Simulation summary

- tetragonal Ba2TiSnO6 (barium titanium tin oxide) [P4/mmm], +1.2% uniaxial strain along [001]: LDA+U strain energy E_s 1.529 meV atom⁻¹, tension-positive uniaxial stress 3.115 GPa
- trigonal Al2TeSe [P3m1]: r2SCAN+D3(BJ) (remark: doubtful) c-axis lattice parameter 16.86 angstrom
- orthorhombic ScVGaAs (scandium vanadium gallium arsenide) [Pmn21], at 12 GPa: PET-MAD-S 1.6 (machine-learned potential) average volume per atom 15.0 Å³/atom
- Ba2YMn3O7 [Pmmm]: PBE+U magnetic moment 1.05 Bohr magnetons per atom
- tetragonal BaCaTi2O6 (barium calcium titanium oxide) [P4/mmm]: RPBE average electron effective mass 0.59 m_e
- tetragonal InGa2Sb3 (indium gallium antimonide) [I-4m2], -1.2% biaxial strain in the (100) plane: PET-OMAD-S+D3(BJ) (machine-learned potential) average volume per atom 28.9 Å³/atom
- AlB5P6 [Amm2]: rev-vdW-DF2 E_form 0.11 eV/atom
- In2ClI [Amm2]: DFT-LDA hole eff. mass (directional harmonic avg.) 0.216 m_e
- tetragonal Na6BiAs (sodium bismuth arsenide) [P4/mmm]: DFT-LDA (remark: doubtful) Voigt–Reuss–Hill shear modulus 12.60 GPa, E_VRH 32.54 GPa, elastic tensor component C11 50.65 GPa, elastic tensor component C12 3.73 GPa, elastic tensor component C13 23.37 GPa, elastic tensor component C33 31.73 GPa
- trigonal HfZrVN3 (hafnium zirconium vanadium nitride) [P-3m1], P-3m1 order with 0% unlike pairs: PET-MAD-S 1.6 (machine-learned potential) E_form -1.68 eV/atom
- monoclinic Sn2GeSi3N8 [Pm], +3.6% biaxial strain in the (001) plane: SevenNet-l3i5 (machine-learned potential) strain energy E_s 25.14 meV atom⁻¹, mean in-plane stress σ_∥ (positive = tensile) 8.402 GPa
- tetragonal intermetallic PrAu2Al2 [P4/nmm], +0.75% biaxial strain in the (110) plane: GGA-PBEsol mean in-plane stress σ_∥ (positive = tensile) 0.677 GPa
- trigonal MgCuO2 (magnesium copper oxide) [P3m1]: GGA-PBE E_form -1.53 eV/atom
- monoclinic SnGeO4 [P2/c]: GGA-PBE average volume per atom 10.9 Å³/atom
- Mg3ZnS3Se [Pmm2], -3% biaxial strain in the (001) plane: GGA-PBEsol (remark: doubtful) hole eff. mass (directional harmonic avg.) 0.799 m_e
- rhombohedral intermetallic Ni3Au3Sn2 [R3m], at 20 GPa: GGA-PBEsol DOS within ~0.2 eV of E_F 0.434 states/eV per atom
- monoclinic FeNi2B3 (iron nickel boride) [C2/m]: GGA-PBE length of lattice vector a 7.355 angstrom, lattice constant b 2.891 angstrom, c-axis lattice parameter 9.043 angstrom, theoretical density 7.105 g/cm^3, nearest-neighbor distance averaged over all atoms 1.957 angstrom, β angle of the conventional unit cell 90.01 deg
- orthorhombic Sr5CaSnGeO2 [Amm2]: GGA-PBEsol average volume per atom 25.1 Å³/atom
- Sn2SSe2Te [P3m1], on the lattice of Mo2SSe2Te: r2SCAN+rVV10 DOS within ~0.2 eV of E_F 0.458 states/eV per atom
- trigonal InAl5Sb6 (indium aluminum antimonide) [P3m1]: PBE0 theoretical direct band gap 2.210 eV
- trigonal Ta4WS8 (tantalum tungsten sulfide) [P-3m1]: GGA-PBE DOS within ~0.4 eV of E_F 0.463 states/eV per atom
- hexagonal CoSe (cobalt selenide) [P63/mmc], -3.6% uniaxial strain along [0001], other dimensions held: GGA-PBEsol nearest-neighbor distance averaged over all atoms 2.390 angstrom, shortest Co nearest-neighbour distance 2.390 angstrom, d_max from Co to its first coordination shell 2.460 angstrom
- trigonal AlBiO4 (aluminum bismuth oxide) [P3221]: SevenNet-l3i5 (machine-learned potential) E_form -1.47 eV/atom
- L12 Ni3Fe, +1.6% biaxial strain in the (110) plane: GGA-PBEsol DOS within ~0.2 eV of E_F 0.756 states/eV per atom, spin polarisation in the vicinity of the Fermi level -60.11 %, maximum atom-resolved spin moment 2.857 Bohr magnetons, strain energy E_s 6.966 meV atom⁻¹, mean in-plane stress σ_∥ (positive = tensile) 6.666 GPa; vs measured: unstrained Ni3Fe (Cu3Au type (L1_2), Pm-3m): ordered moment = 2.97 μB (for Fe, 298 K, neutron diffraction and magnetization)
- trigonal Mn2FeO3 (manganese iron oxide) [P-3m1]: GGA-PBEsol theoretical density 5.951 g/cm^3, nearest-neighbor distance averaged over all atoms 2.138 angstrom, length of lattice vector a 3.049 angstrom, c-axis lattice parameter 7.405 angstrom, average Fe-site bond length (6 nearest neighbors) 2.148 angstrom
- TiTaGe2Si2 [F222], -0.75% uniaxial strain along [100]: GGA-PBEsol average volume per atom 14.8 Å³/atom
- AuGaSe2 [P3m1]: SevenNet-l3i5 (machine-learned potential) minimum optical phonon frequency ω_min at the Γ point (imaginary modes negative) 17.08 1/cm
- tetragonal GeSnSeTe [P4/mmm]: PET-MAD-S 1.6 (machine-learned potential) Voigt–Reuss–Hill shear modulus 28.45 GPa, E_VRH 70.89 GPa, elastic tensor component C11 85.66 GPa, elastic tensor component C12 48.37 GPa, elastic tensor component C13 9.29 GPa, elastic tensor component C33 114.0 GPa
- rhombohedral Si3Ge3N8 [R3], +4.5% uniaxial strain along [0001], other dimensions held: PBE+D3(BJ) strain energy E_s 27.29 meV atom⁻¹, tension-positive uniaxial stress 17.57 GPa
- orthorhombic Mg2Cu3O5 (magnesium copper oxide) [Imm2]: r2SCAN+rVV10 maximum atom-resolved spin moment 0.638 Bohr magnetons
- Sr2SiN2Cl2 [C2/m]: rVV10 theoretical bandgap energy 2.48 eV
- orthorhombic GaAlAsSb [Pmm2], -2.25% uniaxial strain along [100], other dimensions held: GGA-PBEsol nearest-neighbor distance averaged over all atoms 2.503 angstrom, shortest Sb nearest-neighbour distance 2.589 angstrom, d_max from Sb to its first coordination shell 2.619 angstrom